DFT results

Compound	Space group	System	Method	Result
TbVO₄ (100)	#141	10.7-Å-thick slab	GGA-PBEsol	mean distance to the closest neighbouring atom 1.799 Å; slab thickness between the outermost nuclei 9.644 Å; minimum distance between any two atoms 1.662 Å
CdI2-type TiTe₂	-	ultrathin sheet, N = 2 layers	r2SCAN+D3(BJ)	mean distance to the closest neighbouring atom 2.764 Å; thickness between the outermost atoms 10.10 Å; mean layer spacing 6.671 Å
Rb₄KF₅ (001)	#87	11.1-Å-thick slab	HSE	mean distance to the closest neighbouring atom 2.748 Å; slab thickness between the outermost nuclei 8.477 Å; minimum distance between any two atoms 2.681 Å
rock-salt SrS (001)	-	17.9-Å-thick slab	r²SCAN	mean distance to the closest neighbouring atom 3.001 Å; slab thickness between the outermost nuclei 15.13 Å; minimum distance between any two atoms 2.965 Å